## 2H-MoS$_2$, Mo-site Ru
r2SCAN+rVV10 with HSE06 band edges results
remark: less sure for a partly filled d or f shell; a charge may not be stable
charge-state transition level (2+/+) referenced to the VBM: 0.02 eV
charge-state transition level (2+/+) under the CBM: 1.45 eV

## InGaZnO$_4$ in the amorphous phase, O atom (bonded to 2 In, 1 Ga and 1 Zn at 1.93 to 2.20 Å), non-defective cell, melt-quench realization 7
HSE06 on r2SCAN geometries results
remark: such values missed their lab check; a learned potential made the glass
C_Q (e²qQ/h) of ¹⁷O: 2.83 MHz

## polar orthorhombic (Pca21) HfO2 with Sc on 12.5% of the cation sites and compensating vacancies on 3.12% of the O sites, stress-free, one quasi-random Hf28Sc4O62 cell, uniform polarization reversal with the polar and spacer layers swapping roles
HSE06 on r2SCAN+rVV10 geometries results
calculated band-gap energy (at the transition state): 5.58 eV

## clean Mo(110), surface Mo atom (bonded to 2 H and 10 Mo, and to P of the adsorbate; 0.1 Å above the adsorbate-free surface's top heavy atom) beside intact adsorbed PH3, coverage = 0.89/nm2
r2SCAN ΔSCF on r2SCAN+rVV10 geometries results
remark: its lab check passed, but had no case like this; at best metastable, as a reacted form is lower
Mo 3d5/2 core-level binding energy relative to E$_F$ (calibrated against one experimental peak): 227.71 eV
E$_B$(Mo 3d5/2) − E$_B$(substrate Mo 3d5/2): -0.18 eV
initial-state contribution to the Mo 3d5/2 core-level shift relative to the substrate peak: -0.05 eV
screening component of the substrate-referenced molybdenum 3d5/2 binding-energy shift: -0.13 eV

## gaseous TiF3(NMe2), name: (dimethylamido)trifluorotitanium
ωB97M-V//ωB97X-D3(BJ) results
Ti 3d contribution to the orbital occupied by the extra electron at the optimized anion geometry: 80 %
F 2p contribution to the orbital occupied by the extra electron at the optimized anion geometry: 10 %
added-electron orbital character not attributable to occupied free-atom shells (geometry-optimized anion): 9 %
r.m.s. radius of the attached electron's orbital in the geometry-optimised anion: 1.1 Å

## amorphous Ga-Zn oxide (Ga:Zn = 5:1), H atom (neighbours Ga at 1.59 Å (which has 3 O), Ga at 1.90 Å (5 O); nearest O at 2.58 and 2.66 Å) at an O vacancy holding one H (charge 0; as H on metal; the missing O was bonded to 3 Ga; nearest metals Ga at 1.8 Å, Ga at 2.0 Å, Ga at 2.1 Å, Ga at 3.2 Å and Ga at 3.4 Å)
r2SCAN results
remark: not checked against measurements; a learned potential made the glass; it may ionize in a larger cell; this form is never the stable one in HSE06
isotropic hyperfine constant A$_{iso}$ of ¹H: 42.8 MHz
principal hyperfine parameter A$_{ii}$ of ¹H (smallest in magnitude): 33.8 MHz
second-strongest principal hyperfine coupling to the hydrogen-1 nucleus: 35.9 MHz
principal value of A(¹H) with the largest magnitude: 58.6 MHz

## CCC adsorbed on Al-terminated θ-CuAl2(001)
optB88-vdW//rev-vdW-DF2 results
remark: the same calculation in rev-vdW-DF2 missed its lab check; the surface itself rearranges
reaction energy of formation from gaseous CH$_4$ and gaseous H$_2$: 5.24 eV

## Cd$_5$Au$_3$ in I4/mcm, r²SCAN geometry
r2SCAN + Boltzmann transport with a constant mean free path results
remark: this method missed its lab check
apparent charge-carrier density from the modulus of the mean Hall constant at 295 K: 1.12 ×10²² cm⁻³
Hall mobility per nm of mean free path at 295 K: 2.47 cm² V⁻¹ s⁻¹

## β-Si3N4(0001) with 6.0 NH2 and 6.0 NH per nm², band of the Hf-O stretch of O bonded to C and Hf (mixed with the torsion of NH2 bonded to Si; one mode per cell) at the reacting site after the step N-H* + Hf(MeCp)2Me(OMe) → N-Hf(MeCp)2(OMe)* + CH4, 1.5 nm² cell
r2SCAN+rVV10 results
remark: such values missed their lab check in r2SCAN+rVV10; the product may have lower forms; less sure, as it couples to atoms that were held
harmonic frequency: 452 1/cm

## α-cristobalite SiO2(101) with 4.9 F per nm², etch step (*O)2SiF2 + HF(g) + HF(g) → (*O)SiF3 + *OH + HF(g) (HF breaking the Si-O back bond, with a second HF as the proton's relay; once the site has reacted with 1 HF), 1.63 nm² cell
HSE06-D3(BJ)//r2SCAN+rVV10 results
remark: not checked against measurements; a better way to the gas may need less
desorption energy of the gas-phase product: 0.22 eV

## CoSi2 in Fm-3m, free-standing 1.84 nm thick (111) film, 18 atomic layers, both faces Si-terminated and cut 0.77 Å above the next Co layer, with 8.2 H atoms/nm² adsorbed in an ordered layer on the top face, 300 K, current along [10-1], by projection on atomic spheres
r2SCAN results
ballistic conductance projected onto layer 12 from the top (Si), normalised to the total: 1.9 %
ballistic conductance projected onto layer 13 from the top (Si), normalised to the total: 2.1 %
ballistic conductance projected onto layer 14 from the top (Co), normalised to the total: 14.4 %
ballistic conductance projected onto layer 15 from the top (Si), normalised to the total: 2.0 %
ballistic conductance projected onto layer 16 from the top (Si), normalised to the total: 2.3 %
ballistic conductance projected onto layer 17 from the top (Co), normalised to the total: 19.1 %

## stack of two identically oriented MoSe$_2$ monolayers gliding from the AbA BcB to the AbA CaC arrangement, ε$_{xx}$ = ε$_{yy}$ = -2%, atomic planes listed from the bottom, A/B/C for anions and a/b/c for cations
r2SCAN+rVV10 results
remark: this method missed its lab check
shear domain wall thickness in the FK model: 4.43 nm

## Cu2O(100) with 5.6 bridging OH per nm² (a model of copper's native oxide), reaction Hf(OtBu)4 → Hf(OtBu)3* + OtBu* (with further changes of bonds; Hf(OtBu)4 = tetrakis(tert-butoxo)hafnium), 1.43 nm² cell
optB88-vdW//r2SCAN+rVV10 results
remark: r2SCAN+rVV10 missed its lab check on barriers; crowded by its periodic images; includes a rearrangement of the surface
E$_{TS}$ − E$_{IS}$, with the adsorbed state as initial state (IS): 0.73 eV

## Hf in P6$_3$/mmc, Cu dissolved
r2SCAN results
remark: this method missed its lab check; this route is in doubt
equilibrium activation energy for diffusion by the interstitial mechanism, relative to its most stable site: 1.94 eV

## interstitial fluorine in amorphous indium gallium zinc oxide (In:Ga:Zn = 1:3:6), site occupied as fluoride at defect charge -1, F bound 1.99 Å from Ga and 2.00 Å from Zn, electron chemical potential at the CBM, ½F$_2$ reference state
HISS results
remark: a learned potential made the glass; not checked against measurements; one site in one model
energy of formation for charge state -1: -3.82 eV

## Mn substituting for Ni at the Σ5 (310)[001] symmetric tilt grain boundary in CsCl-type NiAl, 1.29 solute atoms per nm²
r2SCAN + Landauer transport results
remark: this method missed its lab check on pure metals' clean boundaries; what a magnetic solute adds depends strongly on the functional; may not be converged
RA_↑: 1.21 fΩ m²
spin-resolved specific resistance (spin down): 1.88 fΩ m²

## bare Si(100), with buckled dimers (p(2×2)), C atom (in C2H5; bonded to 2 H and C, and to Si of the surface) of reacted GaEt3 (split into C4H10Ga (on Si) and C2H5 (on Si)), coverage 0.85 per nm²
r2SCAN on r2SCAN+rVV10 geometries results
remark: other products may be lower
Bader effective charge of carbon in the ground state: -0.60 e
net Bader charge of the core-ionized carbon atom, core-hole charge included: -1.35 e
change in adsorbate Bader electron population from the ground state to the core-hole state (overestimates electron transfer): 0.24

## amorphous In-Ga-O with In:Ga = 1:2, O atom (bonded to 1 In and 2 Ga at 1.81 to 2.07 Å), non-defective cell, melt-quench realization 2
HSE06 on r2SCAN geometries results
remark: such values missed their lab check; a learned potential made the glass; the sign means little, as η is near 1
C_Q (e²qQ/h) of ¹⁷O: 5.28 MHz

## isolated slab of 8 cation layers cleaved from bulk brookite TiO$_2$ parallel to (010), hkl relative to a 9.2 Å × 5.4 Å × 5.1 Å cell, unpassivated
r2SCAN on r2SCAN+rVV10 geometries results
remark: not checked against measurements
surface energy per unit area (mean of both faces): 1.06 J m-2
abs(E$_{vac}$(top face) − E$_{vac}$(bottom face)): 0.01 eV

## gaseous GaH2(NHtBu), name: (tert-butylamido)dihydridogallium
binary-encounter-Bethe (BEB) theory on Hartree-Fock orbitals with an ωB97M-V threshold results
remark: not checked against measurements
peak total electron-impact ionisation cross-section: 16.5 Å²
electron kinetic energy at the ionisation cross-section peak (E$_{peak}$): 76 eV

## organosilicate glass (SiCOH) with one methyl group to each Si (modelled as Si22C22O33H66), reaction Si-O + HF → Si-F + H-O of one molecule with one Si-O bond, at one 1.62 Å bond picked as typical, with the attacked Si bonded to 3 O and 1 C, and the leaving O to 2 Si at an angle of 150° to the bond
PBE0-D3(BJ) on r2SCAN+rVV10 geometries results
remark: barely checked against measurements; the glass is a bond-switching model; probably about 0.2 eV too low, to judge by coupled cluster on molecules
TS energy (relative to the isolated molecule and bare glass): 1.00 eV
activation energy E$_a$ from the lowest-energy pre-reaction state at the bond: 1.44 eV

## BHCl$_2$/Ir(111)
RPBE//rev-vdW-DF2 results
remark: the same calculation in rev-vdW-DF2 missed its lab check; some starts fell apart, so it may be short-lived
adsorbate binding energy (negative = attractive): -0.16 eV
ΔE$_f$ (vs. HCl(g), BH$_3$(g), H$_2$(g)): -1.78 eV

## two-atom system of uncharged Zr and Tc in free space, lowest-energy spin-unrestricted solution found
scalar-relativistic Hartree-Fock results
remark: unlike r2SCAN's
N$_α$ − N$_β$ at R = 0.4 Å: 3
N$_α$ − N$_β$ at R = 0.45 Å: 3

## hydrogenated a-C containing 36 atom % H (C$_{96}$H$_{54}$ supercell), one HF molecule, bottleneck site of one cell, centred 1.37 Å from the nearest atom of the original gas-free glass, encircled by 21 C ring atoms, nearest contact hydrogen to hydrogen at 1.56 Å
r2SCAN on r2SCAN+rVV10 geometries results
remark: not checked against measurements; the glass is a bond-switching model
permeation barrier (highest point on the lowest-barrier path through the glass, relative to the free gas): 0.68 eV
bottleneck energy of the easiest diffusion path through the glass, relative to the most stable site: 1.15 eV

## gas-phase reaction SbBr3 → SbBr2 + Br
r2SCAN-D4//PBE0-D3(BJ) results
enthalpy of bond dissociation at 298 K: 271.1 kJ mol⁻¹

## bixbyite In2O3 in Ia-3, interstitial O next to interstitial O, charge +1, spin 1/2, about C1 symmetry, nucleus: In with 6 O at 2.11 to 2.24 Å, 4.63 Å from the atom with the most spin
r2SCAN on HSE06 geometries results
¹¹⁵In nuclear quadrupole coupling constant: 138 MHz
spin density integrated over the atom's Voronoi cell: 0.000 electrons

## amorphous In-Ga-Zn oxide (In:Ga:Zn = 2:1:1), Ga atom (bonded to 5 O; 3.93 Å from the defect) at interstitial H (charge +1; as a hydroxyl; nearest metals Zn at 2.3 Å, Zn at 2.3 Å, In at 2.6 Å, Ga at 2.8 Å and In at 3.0 Å)
HSE06 on r2SCAN geometries results
remark: such values missed their lab check; a learned potential made the glass
C_Q(⁷¹Ga): 12.1 MHz

## AlRu in Pm$\bar{3}$m, $\mathrm{C_{i}}$ diffusion
RPBE on rescaled r2SCAN geometries results
remark: not checked against measurements
activation barrier for 3D migration neglecting zero-point vibrational energy: 1.54 eV
3D diffusion barrier with r2SCAN zero-point correction: 1.51 eV

## Au in Fm-3m, Re on Au's site at the top of the slip by 1/6[11-2] on (111)
RPBE on r2SCAN geometries results
remark: not checked against measurements
segregation energy at the site closest to the fault plane (negative = bound): 0.110 eV
segregation energy at the lowest-energy site near the fault (negative = bound): 0.008 eV

## bond scission of adsorbed CH$_2$CHC that gives CHCHC* and H* on cobalt (0001)
r2SCAN+rVV10//rev-vdW-DF2 results
remark: not checked against measurements
reaction energy with each species adsorbed separately: 0.10 eV

## bare W(110), Cl atom (bonded to 3 W of the surface) of the adsorbed product of the step HfCl4 → HfCl3* + Cl*, coverage 0.88 per nm²
PBEsol ΔSCF on r2SCAN+rVV10 geometries results
remark: not checked against measurements; the product may have lower forms
ΔBE(Cl 2p3/2) vs. Cl bonded to Hf in HfCl$_4$(g) (adsorbate-free surface work function Φ added): -1.54 eV

## an isolated pair of neutral Na and Sb atoms, lowest electronic state found, relative to the separate atoms
scalar-relativistic CCSD(T) results
remark: not checked against measurements
E$_{int}$ at R = 0.5 Å: 1082.8 eV
E$_{int}$ at R = 0.6 Å: 622.5 eV
E$_{int}$ at R = 0.7 Å: 385.2 eV
E$_{int}$ at R = 0.8 Å: 248.1 eV
E$_{int}$ at R = 0.9 Å: 156.2 eV
E$_{int}$ at R = 1 Å: 98.18 eV